Simulation summary

Crystal  Symmetry  Case  Method  Remark  Computed E_g [eV]
Ba2LaRuO6  R-3  -  hybrid DFT (HSE06)  not the ground state  2.24
hexagonal YFBr2  P63/mmc  -  B3PW91  -  5.45
monoclinic LaAg3Si  Cm  on the lattice of LaAg3Ga  hybrid DFT (HSE06)  -  0.00
trigonal Sn2GeSTe2  P3m1  at 2 GPa  DFT (LDA)  -  0.29